Formula, Theory, r2SCAN orbital moment on the atom with the largest magnetic moment [μ_B]
L10 FeAu, r²SCAN with spin-orbit coupling in second variation, 0.028